Relaxed structures from a DFT study of these cases:
- an N dangling bond (backed by two Si) with added F near the interface of Si3N4 on the polar faces of Al0.25Ga0.75N
- an N dangling bond (backed by two Si) near the interface of Si3N4 on the polar faces of Al0.25Ga0.75N

They can include metastable forms and reference structures, such as a clean host or a free molecule. Learned potentials proposed many of the starting structures, and made any amorphous part.

A periodic cell (Al20FGa55H20N146Si50, charge -1, net moment 1 μB), relaxed in HSE06:
292
Lattice="11.4786 0 0 -0.4415 11.4701 0 -0.3003 -0.2072 23.7841" pbc="T T T"
H 7.304 10.32 0.014
N 10.201 1.209 0.474
N 0.04 6.638 0.531
N 9.176 4.415 0.672
N 6.995 1.985 0.799
N 3.836 2.723 0.827
N 0.753 3.53 0.836
N 6.093 5.032 0.756
N 2.125 8.905 0.839
N 10.566 9.688 0.822
N 4.308 11.081 0.767
N 8.308 7.378 0.913
N 5.246 8.046 0.908
N 1.639 0.421 0.956
N 3.102 5.811 0.963
N 7.474 10.425 1.002
Ga 8.749 2.504 1.236
Ga 10.143 7.862 1.327
Al 9.255 10.977 1.313
Ga 6.54 0.278 1.415
Ga 3.367 0.9 1.427
Al 0.408 1.686 1.351
Ga 5.691 3.197 1.39
Ga 10.953 4.879 1.389
Ga 7.837 5.578 1.433
Al 4.768 6.271 1.446
Ga 1.788 7.055 1.368
Al 0.842 10.195 1.419
Ga 2.58 4.098 1.454
Ga 6.991 8.636 1.536
Ga 3.903 9.334 1.487
N 8.796 2.518 3.246
N 9.232 10.94 3.23
N 0.362 1.759 3.268
N 10.967 4.848 3.303
N 10.106 7.843 3.287
N 0.865 10.079 3.325
N 6.53 0.206 3.364
N 3.496 0.958 3.376
N 5.664 3.324 3.351
N 2.577 4.055 3.402
N 7.829 5.547 3.357
N 4.831 6.329 3.367
N 1.735 7.115 3.366
N 6.952 8.614 3.444
N 3.9 9.322 3.412
Ga 1.689 0.451 3.914
Ga 10.102 1.245 3.937
Ga 7.002 2.015 3.921
Ga 9.206 4.287 3.946
Al 3.045 5.83 3.913
Ga 10.55 9.649 3.927
Ga 3.907 2.756 3.985
Ga 0.804 3.522 3.965
Al 6.093 5.057 3.969
Ga -0.031 6.607 3.989
Ga 8.334 7.34 3.97
Al 5.218 8.079 4.006
Al 2.142 8.855 3.993
Ga 7.457 10.436 3.963
Ga 4.347 11.145 4.028
N 3.003 5.84 5.84
N 1.696 0.462 5.889
N 10.102 1.227 5.885
N 6.993 1.958 5.892
N 3.898 2.747 5.927
N 0.776 3.539 5.92
N 9.256 4.296 5.893
N 6.114 5.041 5.853
N -0.027 6.553 5.936
N 8.34 7.353 5.902
N 5.193 8.126 5.882
N 2.168 8.85 5.892
N 10.54 9.649 5.875
N 7.427 10.453 5.912
N 4.369 11.127 5.977
Al 6.55 0.212 6.521
Ga 8.769 2.494 6.514
Ga 5.673 3.258 6.529
Ga 2.571 4.049 6.52
Al 10.983 4.796 6.527
Ga 7.881 5.551 6.501
Ga 4.778 6.316 6.51
Al 1.726 7.09 6.486
Ga 10.116 7.87 6.527
Ga 6.98 8.637 6.491
Al 3.899 9.362 6.519
Ga 0.836 10.146 6.546
Ga 9.218 10.919 6.541
Ga 3.455 0.961 6.564
Ga 0.383 1.733 6.569
N 6.535 0.215 8.418
N 8.765 2.492 8.447
N 10.989 4.78 8.421
N 7.837 5.539 8.434
N 1.731 7.09 8.373
N 6.948 8.609 8.424
N 3.928 9.325 8.408
N 3.427 0.994 8.528
N 0.411 1.69 8.54
N 5.633 3.283 8.483
N 2.612 4.002 8.478
N 4.831 6.308 8.465
N 10.111 7.904 8.46
N 0.855 10.189 8.513
N 9.22 10.914 8.482
Ga -0.037 6.595 9.021
Ga 8.32 7.351 9.012
Al 5.23 8.081 9.023
Ga 6.991 1.999 9.083
Al 3.901 2.755 9.097
Ga 0.843 3.508 9.136
Ga 9.199 4.288 9.061
Al 6.114 5.029 9.053
Ga 3.026 5.811 9.088
Ga 2.157 8.852 9.107
Ga 7.432 10.396 9.053
Ga 4.32 11.126 9.061
Al 1.718 0.449 9.175
Ga 10.074 1.227 9.158
Ga 10.563 9.688 9.187
N 6.134 4.997 10.943
N -0.009 6.63 10.937
N 8.35 7.375 10.912
N 5.212 8.073 10.905
N 7.029 1.979 11.033
N 3.903 2.756 10.998
N 9.195 4.278 10.983
N 2.972 5.837 11.03
N 7.422 10.389 10.975
N 4.277 11.037 11.017
N 1.703 0.449 11.109
N 10.049 1.275 11.1
N 0.824 3.489 11.123
N 2.185 8.801 11.07
N 10.578 9.735 11.171
Ga 6.507 0.165 11.532
Ga 10.969 4.857 11.526
Ga 5.675 3.226 11.622
Ga 7.872 5.617 11.6
Ga 4.791 6.265 11.562
Ga 10.108 7.895 11.594
Ga 6.989 8.598 11.555
Al 3.932 9.246 11.597
Ga 3.498 0.963 11.674
Al 0.339 1.702 11.664
Al 8.751 2.546 11.703
Al 1.673 7.066 11.672
Ga 2.604 4.056 11.778
Ga 9.117 10.953 11.809
Ga 0.937 10.102 11.868
H 0.278 1.545 13.238
H 3.907 1.15 13.305
N 6.228 0.109 13.384
N 10.818 5.223 13.437
N 6.96 8.273 13.429
N 8.69 3.023 13.475
N 8.102 5.838 13.491
N 5.015 6.104 13.459
N 1.403 7.17 13.539
N 10.014 7.842 13.485
N 4.059 8.694 13.546
N 2.98 4.283 13.639
N 8.582 10.938 13.639
N 5.561 3.139 13.706
H 6.56 3.345 13.847
N 1.571 9.849 13.817
H -0.008 4.553 13.879
Si 9.169 4.628 13.923
Si 8.407 7.465 13.998
Si 5.499 7.613 14.036
H 4.261 9.611 13.969
Si -0.208 6.859 14.107
Si 4.577 4.645 14.21
H 0.474 2.666 14.294
Si 2.383 8.361 14.312
H 9.338 10.677 14.279
Si 5.482 1.321 14.381
Si 7.118 11.179 14.418
N 7.243 1.367 15.017
N 0.597 3.433 14.965
Si 2.197 3.938 15.101
Si 0.883 10.62 15.115
Si 8.596 2.561 15.219
N 1.49 0.822 15.38
N 9.265 4.243 15.538
N 10.671 10.641 15.553
N 4.616 0.443 15.718
N 3.355 2.742 15.688
N 5.698 7.686 15.745
N 8.474 7.907 15.702
N 10.126 1.906 15.841
N 6.597 10.232 15.752
N -0.372 6.816 15.858
Si 10.708 3.522 16.02
N 4.704 4.82 15.953
N 2.82 8.074 16
Si -0.157 0.808 16.131
Si 2.983 1.19 16.142
N 1.964 5.304 16.215
Si 7.044 8.641 16.267
Si 9.8 7.579 16.736
Si 4.385 7.955 16.74
Si 5.275 10.89 16.738
F 7.889 2.727 16.762
N 1.298 10.044 16.751
Si 4.473 3.34 16.851
Si 3.441 5.418 17.044
Si 0.513 5.792 17
H 6.385 2.198 17.096
Si -0.354 10.202 17.161
Si 2.525 9.188 17.442
N 4.256 9.599 17.372
N -0.334 4.263 17.475
N 5.513 2.283 17.618
H 6.825 6.055 17.679
N 2.561 1.375 17.792
N 10.308 8.916 17.794
N -0.139 0.306 17.873
N 4.063 6.721 17.942
N 6.829 0.138 18.021
N 9.421 6.454 17.953
N 7.08 8.8 17.989
H 1.924 0.676 18.148
N 3.439 4.034 18.055
H 8.901 2.18 18.335
N 0.623 6.782 18.442
Si 7.951 5.994 18.624
Si 7.364 10.385 18.721
Si 2.648 2.748 18.802
Si 10.093 3.923 18.889
Si 5.877 1.264 19.017
N 9.689 2.237 18.982
N 8.382 4.452 19.219
Si 10.581 6.548 19.222
N 2.129 8.87 19.186
Si 10.37 0.703 19.273
N 8.971 10.691 19.358
Si 6.507 8.143 19.546
Si 10.106 9.314 19.481
Si 4.28 6.293 19.662
N 4.965 -0.061 19.825
N 1.287 3.045 19.842
Si 1.616 7.288 19.786
N 10.946 5.014 19.935
N 3.79 2.318 19.994
N 5.426 4.917 20.017
N 2.574 5.884 20.135
N 7.503 6.88 20.076
N 4.901 7.94 20.112
N 6.391 2.491 20.21
N 9.906 7.797 20.184
N 6.634 9.772 20.161
Si 7.119 4.053 20.279
N 2.134 0.333 20.373
N -0.023 9.902 20.436
Si 1.719 10.078 20.423
Si 1.128 4.681 20.468
Si 4.896 3.381 20.598
Si 4.779 9.745 20.65
Si 3.762 0.753 20.656
Si 1.124 1.613 20.914
N 10.988 0.943 21.009
H -0.381 10.713 20.953
Si 8.685 7.384 21.304
N 0.704 7.38 21.407
H 0.153 8.236 21.35
N 3.136 9.89 21.528
Si 7.259 10.097 21.758
N 8.374 0.28 22.028
N 7.35 4.322 22.027
N 0.777 4.842 22.186
N 9.541 6.04 22.212
N 8.185 8.743 22.175
N 4.068 0.949 22.335
N 4.515 3.651 22.262
N 5.531 10.154 22.253
H 7.57 0.826 22.352
Si 9.813 1.262 22.37
N 1.668 2.308 22.403
N 10.112 3.043 22.385
H 5.473 6.145 22.389
Si -0.17 6.251 22.483
Si 8.96 4.414 22.678
Si 5.77 4.753 22.781
Si 4.05 10.833 22.798
Si 3.425 2.424 22.888
Si 0.37 3.362 22.894
H 1.892 8.686 23.603
H 10.218 9.462 23.584
H 7.957 7.338 23.687
H 4.977 7.891 23.673

A periodic cell (Al20FGa55H20N146Si50, charge -2), relaxed in HSE06:
292
Lattice="11.4786 0 0 -0.4415 11.4701 0 -0.3003 -0.2072 23.7841" pbc="T T T"
H 7.295 10.321 0.012
N 10.206 1.206 0.476
N 0.046 6.633 0.532
N 9.182 4.411 0.673
N 7 1.982 0.797
N 3.841 2.719 0.827
N 0.759 3.526 0.834
N 6.1 5.03 0.756
N 2.128 8.901 0.835
N 10.569 9.683 0.818
N 4.312 11.077 0.765
N 8.312 7.374 0.911
N 5.25 8.041 0.904
N 1.642 0.417 0.952
N 3.107 5.807 0.958
N 7.477 10.422 0.999
Ga 8.753 2.5 1.236
Ga 10.147 7.857 1.325
Al 9.257 10.972 1.31
Ga 6.543 0.275 1.414
Ga 3.371 0.896 1.423
Al 0.412 1.682 1.35
Ga 5.695 3.195 1.386
Ga 10.958 4.875 1.388
Ga 7.842 5.574 1.433
Al 4.772 6.267 1.444
Ga 1.793 7.051 1.366
Al 0.844 10.19 1.415
Ga 2.586 4.095 1.452
Ga 6.994 8.632 1.533
Ga 3.906 9.33 1.483
N 8.797 2.514 3.243
N 9.232 10.935 3.225
N 0.362 1.755 3.264
N 5.666 3.32 3.346
N 10.968 4.844 3.301
N 10.107 7.838 3.284
N 0.866 10.073 3.32
N 6.531 0.203 3.36
N 3.497 0.953 3.371
N 2.579 4.052 3.397
N 7.831 5.543 3.355
N 4.832 6.325 3.364
N 1.737 7.109 3.362
N 6.952 8.61 3.44
N 3.901 9.317 3.406
Ga 1.69 0.446 3.912
Ga 10.102 1.24 3.936
Ga 7.003 2.012 3.922
Ga 9.207 4.283 3.948
Al 3.046 5.826 3.915
Ga 10.55 9.644 3.926
Ga 3.909 2.752 3.984
Ga 0.806 3.518 3.964
Al 6.094 5.052 3.97
Ga -0.029 6.603 3.989
Ga 8.335 7.336 3.971
Al 5.219 8.074 4.005
Al 2.143 8.85 3.99
Ga 7.458 10.432 3.963
Ga 4.347 11.14 4.025
N 3.003 5.835 5.838
N 1.693 0.457 5.88
N 10.097 1.222 5.88
N 6.99 1.954 5.886
N 3.897 2.744 5.92
N 0.775 3.536 5.914
N 9.255 4.292 5.892
N 6.112 5.036 5.85
N -0.028 6.549 5.933
N 8.338 7.348 5.9
N 5.192 8.12 5.878
N 2.167 8.844 5.885
N 10.536 9.644 5.87
N 7.425 10.448 5.907
N 4.368 11.121 5.968
Al 6.547 0.208 6.522
Ga 8.765 2.49 6.519
Ga 5.672 3.251 6.536
Ga 2.57 4.043 6.523
Al 10.982 4.792 6.529
Ga 7.878 5.546 6.505
Ga 4.778 6.311 6.516
Al 1.726 7.086 6.489
Ga 10.114 7.865 6.53
Ga 6.978 8.633 6.496
Al 3.898 9.357 6.52
Ga 0.834 10.139 6.543
Ga 9.213 10.914 6.545
Ga 3.453 0.956 6.562
Ga 0.379 1.729 6.565
N 6.529 0.212 8.409
N 8.756 2.489 8.447
N 10.988 4.777 8.416
N 7.832 5.535 8.433
N 1.73 7.085 8.372
N 6.944 8.605 8.424
N 3.925 9.318 8.402
N 3.419 0.989 8.512
N 0.402 1.688 8.525
N 5.63 3.275 8.482
N 2.609 3.997 8.473
N 4.83 6.301 8.466
N 10.107 7.897 8.457
N 0.849 10.178 8.499
N 9.211 10.909 8.481
Ga -0.038 6.591 9.027
Ga 8.315 7.347 9.021
Al 5.225 8.077 9.03
Ga 6.984 1.986 9.104
Al 3.896 2.745 9.103
Ga 0.84 3.501 9.139
Ga 9.198 4.284 9.064
Al 6.111 5.019 9.065
Ga 3.024 5.803 9.096
Ga 2.156 8.85 9.112
Ga 7.417 10.397 9.066
Ga 4.315 11.125 9.07
Al 1.707 0.441 9.162
Ga 10.067 1.224 9.161
Ga 10.558 9.683 9.189
N -0.007 6.627 10.94
N 8.347 7.37 10.916
N 5.207 8.067 10.907
N 7.023 1.964 11.046
N 3.892 2.746 10.988
N 9.199 4.28 10.977
N 6.132 4.982 10.95
N 2.969 5.828 11.033
N 7.401 10.389 10.979
N 4.261 11.036 11
N 1.664 0.434 11.063
N 10.036 1.276 11.096
N 0.82 3.479 11.12
N 2.182 8.8 11.072
N 10.569 9.726 11.162
Ga 10.973 4.851 11.532
Ga 6.475 0.15 11.603
Ga 5.659 3.198 11.64
Ga 7.871 5.607 11.614
Ga 4.791 6.257 11.568
Ga 10.105 7.89 11.6
Ga 6.985 8.598 11.567
Al 3.933 9.256 11.602
Ga 3.452 0.945 11.704
Al 0.331 1.686 11.654
Al 8.742 2.551 11.711
Al 1.678 7.065 11.679
Ga 2.606 4.038 11.785
Ga 9.102 10.948 11.805
Ga 0.928 10.107 11.863
H 0.282 1.519 13.229
H 3.579 1.054 13.268
N 6.176 0.038 13.432
N 10.855 5.229 13.444
N 6.962 8.257 13.433
N 8.696 3.072 13.461
N 8.133 5.85 13.49
N 5.016 6.093 13.459
N 1.419 7.184 13.545
N 10.03 7.848 13.492
N 4.062 8.7 13.55
N 2.968 4.282 13.647
N 8.585 10.916 13.62
N 5.555 3.112 13.7
N 1.55 9.863 13.828
H 6.533 3.389 13.858
H 0.017 4.553 13.895
Si 9.206 4.652 13.938
H 4.305 9.628 13.934
Si 8.418 7.472 14.001
Si 5.499 7.604 14.04
Si -0.189 6.868 14.114
Si 4.572 4.632 14.213
H 0.489 2.644 14.306
Si 2.389 8.388 14.315
H 9.35 10.702 14.264
Si 7.143 11.227 14.434
Si 5.713 1.326 14.489
N 0.606 3.401 14.987
Si 2.205 3.921 15.118
Si 0.872 10.654 15.123
N 7.339 1.32 15.181
Si 8.453 2.662 15.18
N 1.478 0.848 15.416
N 9.332 4.28 15.551
N 10.659 10.668 15.572
N 3.381 2.759 15.717
N 8.485 7.902 15.707
N 4.66 0.484 15.755
F 7.148 3.545 15.847
N 5.702 7.672 15.752
N 6.624 10.214 15.762
N 10.026 1.93 15.941
N 4.685 4.851 15.946
N -0.356 6.824 15.867
Si 10.709 3.501 16.036
N 2.822 8.085 16.005
Si 3.01 1.201 16.142
Si -0.21 0.838 16.154
N 1.959 5.288 16.236
Si 7.049 8.636 16.264
Si 9.812 7.583 16.737
Si 4.389 7.956 16.741
Si 5.309 10.891 16.73
Si 4.544 3.361 16.845
N 1.3 10.057 16.756
H 6.356 2.051 16.981
Si 3.442 5.413 17.045
Si 0.511 5.783 17.007
Si -0.348 10.219 17.17
Si 2.537 9.204 17.434
N 4.271 9.603 17.375
N -0.32 4.25 17.495
N 5.614 2.316 17.627
H 6.825 6.064 17.677
N 2.59 1.369 17.802
N 10.322 8.922 17.8
N -0.134 0.318 17.899
N 4.059 6.722 17.947
N 6.86 0.132 18.045
N 9.432 6.459 17.957
N 7.093 8.783 17.997
H 1.916 0.692 18.131
N 3.496 4.033 18.069
H 8.817 2.166 18.492
N 0.627 6.777 18.452
Si 7.957 5.992 18.611
Si 7.378 10.368 18.725
Si 2.677 2.749 18.794
Si 10.1 3.919 18.888
Si 5.915 1.267 19.019
N 9.677 2.235 19.028
N 8.376 4.438 19.19
Si 10.586 6.544 19.228
N 2.138 8.871 19.187
Si 10.372 0.695 19.29
N 8.98 10.681 19.38
Si 6.517 8.129 19.547
Si 10.123 9.311 19.486
Si 4.283 6.289 19.656
N 4.988 -0.059 19.833
N 1.306 3.044 19.838
Si 1.626 7.289 19.783
N 10.943 5.01 19.946
N 3.8 2.32 20.006
N 5.437 4.917 20.03
N 2.579 5.881 20.138
N 7.516 6.865 20.08
N 4.911 7.931 20.119
N 6.404 2.491 20.231
N 9.917 7.795 20.192
N 6.646 9.756 20.167
Si 7.122 4.061 20.276
N 2.149 0.329 20.379
N -0.009 9.897 20.448
Si 1.732 10.075 20.423
Si 1.135 4.678 20.463
Si 4.908 3.378 20.606
Si 4.796 9.742 20.648
Si 3.778 0.753 20.654
Si 1.141 1.613 20.909
N 11.004 0.938 21.02
H -0.365 10.708 20.965
Si 8.694 7.378 21.304
N 0.716 7.379 21.414
H 0.166 8.236 21.358
N 3.151 9.885 21.529
Si 7.271 10.088 21.759
N 8.387 0.274 22.029
N 7.361 4.329 22.027
N 0.786 4.838 22.186
N 9.551 6.036 22.216
N 8.194 8.733 22.184
H 7.58 0.822 22.34
N 4.079 0.946 22.337
N 4.524 3.651 22.27
N 5.544 10.15 22.259
Si 9.825 1.258 22.371
N 1.679 2.306 22.403
N 10.119 3.04 22.388
H 5.481 6.148 22.393
Si -0.161 6.247 22.481
Si 8.968 4.412 22.679
Si 5.779 4.755 22.779
Si 4.061 10.829 22.794
Si 3.433 2.421 22.886
Si 0.379 3.358 22.892
H 1.895 8.68 23.599
H 10.218 9.455 23.58
H 7.962 7.337 23.685
H 4.981 7.886 23.669
